Task: estimate the r²SCAN+rVV10 result for AlIn2BiSe6 in C2/c.
Answer: C11 16.8 GPa, C12 4.5 GPa, C13 10.2 GPa, C22 37.9 GPa, C23 21.0 GPa and C33 43.6 GPa

Q: What does r²SCAN+rVV10 give for ZnPSeS2 in C2/m?
A: The C44 is 5.6 GPa, the C55 is 6.9 GPa, the C66 is 35.5 GPa, the C15 is 3.1 GPa, the C25 is -1.9 GPa and the C35 is -1.1 GPa.

Q: What does r2SCAN meta-GGA give for In2AgBa2 in C2/m?
A: The C46 is 1.4 GPa.

Task: estimate the r²SCAN+rVV10 result for C12H8FeN4S2 in C2/c.
Answer: C44 3.6 GPa, C55 15.8 GPa, C66 2.1 GPa, C15 -11.7 GPa, C25 4.7 GPa and C35 -17.2 GPa

Task: estimate the r2SCAN meta-GGA result for ScY5 in Cm.
Answer: C44 27.2 GPa, C55 31.0 GPa, C66 27.7 GPa, C15 -2.3 GPa, C25 5.4 GPa and C35 2.9 GPa

Q: What does r²SCAN+U give for wolframite-type MnMoO4 in P2/c?
A: The C46 is -23.9 GPa.

Q: What does r2SCAN meta-GGA give for OsGdB4 in Pbam?
A: The C44 is 174 GPa, the C55 is 187 GPa and the C66 is 223 GPa.

Task: estimate the r2SCAN meta-GGA result for Sn2ZnLa2 in C2/m.
Answer: C44 61.1 GPa, C55 29.3 GPa, C66 33.2 GPa, C15 14.8 GPa, C25 -1.0 GPa and C35 13.9 GPa

Q: What does r²SCAN+U give for BaMo2O14P3 in Cc?
A: The C11 is 90.8 GPa, the C12 is 31.3 GPa, the C13 is 34.8 GPa, the C22 is 101 GPa, the C23 is 27.3 GPa and the C33 is 160 GPa.

Task: estimate the r2SCAN meta-GGA result for RhRuHfMg in F-43m.
Answer: C11 287 GPa, C12 113 GPa and C44 75.7 GPa

Q: What does r2SCAN meta-GGA give for ordered Ga0.75Al0.25P in P-43m?
A: The C11 is 141 GPa, the C12 is 62.1 GPa and the C44 is 71.1 GPa.

Task: estimate the r²SCAN+U result for Fe7P6O24 in P-1.
Answer: C45 0.5 GPa, C46 1.5 GPa and C56 0.2 GPa

Q: What does r2SCAN meta-GGA give for Rh3ZrSc2 in Cmmm?
A: The C44 is 54.6 GPa, the C55 is 54.5 GPa and the C66 is 9.6 GPa.

Task: estimate the r²SCAN+U result for manganese(IV) selenite in P2_1/c.
Answer: C44 62.6 GPa, C55 40.3 GPa, C66 24.3 GPa, C15 6.5 GPa, C25 3.3 GPa and C35 2.6 GPa

Task: estimate the r2SCAN meta-GGA result for YbZn2As2 in P-3m1.
Answer: C11 131 GPa, C12 43.7 GPa, C13 39.0 GPa, C33 112 GPa, C44 35.4 GPa and C14 7.3 GPa

Task: estimate the r2SCAN meta-GGA result for PrAsS in Pnma.
Answer: C11 147 GPa, C12 39.2 GPa, C13 43.7 GPa, C22 166 GPa, C23 51.8 GPa and C33 143 GPa